{"compound": "single H atom trapped in an O vacancy in low-density amorphous InGaZnO₄ (4.75 g cm⁻³)", "system": "charge +1, with H bonded to Ga at 1.73 Å, Ga at 1.75 Å, and 2.62 Å from the nearest O", "method": "DFT-r2SCAN", "remark": "a learned potential made the glass; this method's wavenumbers just missed their lab check", "largest harmonic wavenumber of the hydrogen vibrations [cm^-1]": 1448, "q_Bader(H) [e]": -0.48}